Simulation summary

r2SCAN predicts that Sr₂AuZn₃ in #69 has an electronic density of states at the Fermi level N(E_F) of 0.59 per eV per atom.
r2SCAN+rVV10 gives Na2Ca2US6 in C2/m an energy above the convex hull of 71 meV/atom, an energy of cohesion of 4.61 eV atom⁻¹, a density ρ of 3.47 g cm⁻³ and a formation energy with SOC of -1.799 eV atom⁻¹.
r2SCAN+rVV10 predicts that Bi2AlSe4Br in C2/m has a hole DOS effective mass of 0.81 m_0, an effective density of states at the valence band edge at 300 K of 1.8e+19 cm⁻³ and an energy separation ΔE to the next valence band of 0.19 eV.
r2SCAN shifted to the HSE06 gap gives BaZnSnF₆ in #143 a direct optical absorption onset E_onset at 1 μm⁻¹ of 5.76 eV, a calculated energy difference ΔE (absorption onset minus band gap) of 0.32 eV, a direct optical absorption onset E_onset at 10 μm⁻¹ of 5.79 eV, an optical absorption coefficient for vertical transitions at a wavelength of 589 nm of 0.00 per μm and a theoretical maximum power conversion efficiency of a 0.5 μm thick solar cell from direct absorption of 0.0 %.
r2SCAN+U gives Ra2MnWO6 in Fm-3m a W–O nearest-neighbor distance of 1.94 angstrom, a Mn–O nearest-neighbor distance of 2.23 angstrom and a Ra–O nearest-neighbor distance of 2.95 angstrom.
r2SCAN gives La2Rh4CuSn3 in P-4m2 a magnitude of the Cu quadrupole coupling constant of 0.448 MHz and a highest-frequency Cu NQR line of 0.224 MHz.
r2SCAN predicts that Hf2AuC in R-3m has a perceptual lightness L* of 75, a CIELAB a* of 7, a CIELAB b* of 13 and a CIE 1976 a,b chroma of 15.
r2SCAN+rVV10 predicts that CaEu₂AsBr₃ in #123 has an electronic density of states at the Fermi level N(E_F) of 0.053 per eV per atom.